First-principles data

According to DD-PBE0 on r2SCAN+rVV10 geometries, rutile TiO2 with 1 Ba_Ti and 1 V_O per 12-f.u. cell (minimum-energy configuration among those examined, symmetry P1, at zero applied stress) (remark: not checked against measurements; the rutile cell is probably only metastable; the rutile cell is partly reconstructed; the rutile cell can't hold a distortion that may lower it) has a computed energy gap of 3.61 eV.
According to r2SCAN+rVV10, La-doped wurtzite GaN with La on 33.3% of cation sites (zero pressure, one Ga32La16N48 SQS) (remark: the same calculation in HSE06 missed its lab check) has a computed energy gap (counting any defect levels) of 1.50 eV.
At the r2SCAN level, zinc blende Al0.67Sc0.33N with Ga on 50% of the cation sites (stress-free, one quasi-random Ga24Sc16Al8N48 cell) (remark: the same calculation in HSE06 missed its lab check) shows a computed energy gap (counting any defect levels) of 3.27 eV.
According to LDA, tetragonal P42/nmc ZrO2 with Ga and Nb substituting 12.5% and 12.5% of the cations, respectively (zero pressure, one Zr24Ga4Nb4O64 SQS) (remark: not checked against measurements; the tetragonal cell is distorted, and is tetragonal only on average) has a computed energy gap (counting any defect levels) of 3.01 eV.
According to HSE06 on r2SCAN+rVV10 geometries, AlN in the B4 (wurtzite) structure ((0001) film, biaxial strain ε = 0%, lowest-lying unconstrained +P to −P path found, 48 f.u.) has a computed energy gap (at the transition state) of 5.17 eV.
At the HSE06 level, Li-doped monoclinic ZrO2 (P21/c) with Li on 6.25% of cation sites and charge-compensating vacancies on 4.69% of O sites (zero pressure, one Zr30Li2O61 SQS) (remark: not checked against measurements) shows a computed energy gap (counting any defect levels) of 5.25 eV.
At the HSE06 on r2SCAN+rVV10 geometries level, polar orthorhombic (Pca21) ZrO2 with Sn on 3.12% of the cation sites and uncompensated vacancies on 1.56% of the O sites (stress-free, one quasi-random Zr31SnO63 cell) (remark: not checked against measurements) shows a computed energy gap (counting any defect levels) of 3.58 eV.
At the HSE06 on r2SCAN+rVV10 geometries level, orthorhombic LaYbO3 (space group Pnma) (remark: 4f levels left out) shows a computed energy gap of 6.54 eV.
According to r2SCAN+rVV10, layered hexagonal (held flat) AlN with Zn on 12.5% of the cation sites and Si on 12.5% of the cation sites (stress-free, one quasi-random Al36Zn6Si6N48 cell) (remark: the same calculation in HSE06 missed its lab check) has a computed energy gap (counting any defect levels) of 2.62 eV.
According to HSE06 on r2SCAN+rVV10 geometries, polar orthorhombic (Pca21) ZrO2 with Sc on 6.25% of the cation sites and compensating vacancies on 1.56% of the O sites ((001) film at -3% biaxial strain, one quasi-random Zr30Sc2O63 cell, uniform polarization reversal with the polar and spacer layers swapping roles) has a computed energy gap (at the transition state) of 5.23 eV.
According to HSE06 on r2SCAN+rVV10 geometries, SrTiO3 (perovskite, 4 f.u.) with Er-for-Ti substitution (×2) and O vacancy (×1) (Pm-symmetry configuration, lowest in energy of those found, stress σ = 0) (remark: not checked against measurements; 4f levels left out) has a computed energy gap of 4.06 eV.
At the r2SCAN+rVV10 level, polar orthorhombic (Pca21) HfO2 with Sn on 3.12% of the cation sites and uncompensated vacancies on 1.56% of the O sites (stress-free, one quasi-random Hf31SnO63 cell) (remark: not checked against measurements) shows a computed energy gap (counting any defect levels) of 3.19 eV.